Computed values

r2SCAN predicts that Hf3ZrV8 (P3m1) has an electronic DOS at the Fermi energy of 1.30 per eV per atom.

r²SCAN+U predicts that trigonal KCr(SO4)2 (P-3) has a mn* parallel to the (001) plane of 37 m₀.

r2SCAN predicts that K2WO4 (C2/m) has a theoretical band gap Eg of 5.24 eV.

HSE06 predicts that monoclinic Li6NiFe(CO3)2(PO4)2 (Pm) has a theoretical smallest direct gap of 3.46 eV.

r2SCAN gives TiW (P21/m) a worst-axis ρ0λ of 12.3 ×10⁻¹⁶ Ω m².

r2SCAN gives orthorhombic Zr6AgZn5 (Immm) a heat of formation of -0.25 eV per atom.

r2SCAN gives hexagonal Ti2Zn2GaAl (P-6m2) an unscreened free-electron (Drude) plasma energy of 2.78 eV, a minimum principal-axis bare plasma energy ħω_p,min of 2.09 eV, a lowest bulk plasmon energy of 15.78 eV, a solar energy absorption of an opaque layer of 49 %, a daylight transmission at 10 nm thickness of 33 % and a width of the hyperbolic region of 0.00 eV.

r2SCAN predicts that rhombohedral Mg2In3TiS8 (R-3m) has a pressure coefficient of the band gap dE_g/dP of -2.3 meV/GPa, a theoretical slope of Eg versus the natural logarithm of volume of 0.17 eV, a theoretical derivative of the smallest direct gap with respect to ln V of -0.02 eV, a volume dependence of the magnetic moment, ∂ln m/∂ln V of 0.22 and a bulk modulus (K) of 74.8 GPa.

r2SCAN predicts that orthorhombic Ti12CuSn3 (Pmmm) has a 5p-projected electron count per Sn site in the occupied bands of 3.3 and an EF-referenced center of mass of the occupied Sn 5p partial DOS of -3.13 eV.

r²SCAN + spin-orbit coupling gives Sn2TeSe6 (C2/m) a spin splitting ΔEVB of 0.00 meV, a linear spin-splitting coefficient for holes of 0.00 eV Å, a conduction-electron spin splitting of 0.00 meV and a spin-splitting strength α in the conduction band of 0.00 eV Å.

r²SCAN+U+rVV10 predicts that triclinic MnH10C8O12 (P-1) has a pressure coefficient of the band gap dE_g/dP of -226 meV/GPa, a theoretical slope of Eg versus the natural logarithm of volume of 5.08 eV, a volume dependence of the magnetic moment, ∂ln m/∂ln V of 0.00 and a bulk modulus (K) of 22.5 GPa.

r2SCAN predicts that Sr2MnGaS5 (P1) has an elastic constant C11 of 100 GPa, an elastic constant C12 of 26.2 GPa, an elastic constant C13 of 25.6 GPa, an elastic constant C22 of 77.0 GPa, an elastic constant C23 of 40.0 GPa and an elastic constant C33 of 66.8 GPa.